First-principles data

With r²SCAN-D4//ωB97X-D3(BJ), we obtain for the gas-phase dissociative ionization e⁻ + 4-CF3C6H4NH2 → C6H6N (SMILES Nc1cc[c]cc1) + CF3⁺ + 2 e⁻ (parent molecule: 4-(trifluoromethyl)aniline) a thermochemical threshold at 0 K of 13.62 eV.
Calculations on the reaction InOCl(g) + e⁻ → InO⁺(g, loosely bound complex) + Cl(g) + 2e⁻ with CCSD(T)//ωB97X-D3(BJ) (remark: not checked against measurements; a large triples correction) yield a thermochemical threshold at 0 K of 12.14 eV.
With B2GP-PLYP-D3(BJ)//ωB97X-D3(BJ), we obtain for the gas-phase EI fragmentation pathway PtCl₄ + e⁻ → PtCl₃ + Cl⁺ + 2e⁻ (remark: not checked against measurements) a thermochemical threshold at 0 K of 14.83 eV.
Calculations on the gas-phase EI fragmentation pathway S(O)H + e⁻ → SH + O⁺ + 2e⁻ with B2GP-PLYP-D3(BJ)//ωB97X-D3(BJ) (remark: not checked against measurements) yield a thermochemical threshold at 0 K of 17.73 eV.
With CCSD(T)//ωB97X-D3(BJ), we obtain for the gas-phase electron-impact dissociative ionization e + RuBr₂(CO)₂ → RuBr₂(CO)⁺ + CO + 2e (remark: not checked against measurements; a ground state's spin is unsure) a thermochemical threshold at 0 K of 10.68 eV.
With PBE0-D3(BJ)//ωB97X-D3(BJ), we obtain for the gas-phase dissociative electron attachment e⁻ + NbO(OMe)3 → Nb(OMe)3 + O⁻ (remark: not checked against measurements) a thermochemical threshold at 0 K of 6.28 eV.
With PBE0-D3(BJ)//ωB97X-D3(BJ), we obtain for the gas-phase dissociative ionization e⁻ + RhF(CO)3 → RhF(CO)2 + CO⁺ + 2 e⁻ (remark: not checked against measurements) a thermochemical threshold at 0 K of 15.27 eV.
With CCSD(T)//ωB97X-D3(BJ), we obtain for the gas-phase dissociative electron attachment e⁻ + B(NHMe)3 → B(NHMe)2 + NHMe⁻ (remark: not checked against measurements) a thermochemical threshold at 0 K of 4.63 eV.